DFT results

According to GW (G0W0 from HSE06), wolframite-type ScTaO4 (P2/c, No. 13) (uniaxial strain ∥ [010]: -3%) has a calculated bandgap energy of 6.44 eV.

According to GGA-PBEsol, orthorhombic ordered SrAuAs0.75P0.25 (Imm2, No. 44) ((001) biaxial strain, ε = -0.5%) has a mean atomic volume of 24.7 Å³/atom.

At the SCAN+rVV10 level, orthorhombic TaMoAuPt (Pmmm, No. 47) shows a mean atomic volume of 15.6 Å³/atom.

At the PET-MAD-S 1.6 (machine-learned potential) level, cubic MgSnF6 (Fm-3m, No. 225) shows a GH of 40.32 GPa, a Hill-averaged Young's modulus of 103.7 GPa, an elastic stiffness constant C11 of 197.1 GPa, an elastic stiffness constant C12 of 22.60 GPa, an elastic stiffness constant C44 of 22.64 GPa and a polycrystalline Poisson's ratio ν (Hill average) of 0.286.

At the GGA-PBEsol level, KAgC2 (P4/mmm) shows a heat of formation of 0.44 eV/atom.

According to rev-vdW-DF2, W2NiAl3 (R-3m) (remark: without LO-TO splitting) has a highest phonon wavenumber at q = 0 (without LO–TO splitting) of 591 1/cm.

At the r²SCAN level, tetragonal CaPtN (P42/mmc, No. 131) ((110) biaxial strain, ε = +1.5%) shows a density of states within about 0.2 eV of the Fermi energy of 0.283 states/eV per atom, an E(ε) − E(0) of 2.622 meV per atom and a half-trace of the in-plane stress tensor (compression negative) of 1.647 GPa.

According to HSE, orthorhombic LaCu4In (Cmmm, No. 65) has a mean atomic volume of 18.0 Å³/atom.